Formula  Symmetry  Method  m_e* [m0]
CaB2Se4  Cccm  HSE06  0.48